At the HSE06 level, a divacancy (V2) in diamond-cubic germanium (space group #227) (net spin 1 μB at charge -1 and 2 μB at charge -2) (remark: the spin is unsure; a lower electronic state was found; less sure for a partly filled level; depends on the cell's size; such values missed their lab check) shows a reorganisation energy λ for q = -1, starting at the q = -2 equilibrium geometry of 0.02 eV, a Huang–Rhys S of the final charge state -1 after a vertical transition at the geometry of charge state -2 of 2.0, an effective mode energy in charge state -1, one-dimensional -1/-2 configuration coordinate of 11 meV, a reorganisation energy λ for q = -2, starting at the q = -1 equilibrium geometry of 0.02 eV, a Huang–Rhys S of the final charge state -2 after a vertical transition at the geometry of charge state -1 of 2.0 and an effective mode energy in charge state -2, one-dimensional -1/-2 configuration coordinate of 11 meV.

At the DD-RSH-CAM level, interstitial W in InAl3P4 (space group P-43m) (an ordered alloy) (remark: a lower state may be missing; spin-orbit coupling matters here, and is left out; less sure for a partly filled d or f shell; this method missed its lab check) shows a (+2/+3) triple donor level above the valence band of 0.35 eV, a (+2/+3) triple donor level below the conduction band of 2.20 eV, a (+1/+2) double donor level above the valence band of 0.88 eV, a (+1/+2) double donor level below the conduction band of 1.67 eV, a (0/+1) donor level above the valence band of 1.42 eV and a (0/+1) donor level below the conduction band of 1.13 eV.